DD-PBE0 on HSE06 geometries gives the point defect Fe_i in elemental silicon (Si) (charge 0, spin 1, about Td symmetry, nucleus: Si with 4 Si at 2.36 Å, 6.09 Å from the atom with the most spin, mean of 24 alike) (remark: the isotropic part lacks core polarization) an isotropic HFCC of ²⁹Si of 0.61 MHz and an axial spin-dipolar term b of the ²⁹Si A-tensor (A∥ = a_iso + 2b) of -0.20 MHz.